DFT results

r²SCAN+rVV10 predicts that a single N adatom on Ir(111) has a minimum adatom–Ir distance in the ground-state adsorption geometry of 1.94 angstrom, a height above the topmost atom of the clean surface at the most stable adsorption site of 1.13 angstrom, a Bader charge at the preferred adsorption site of -0.79 e, an absolute Hirshfeld spin moment of the adatom at its most stable site of 0.00 Bohr magnetons and a hcp-site energy referenced to the fcc site of -0.093 eV.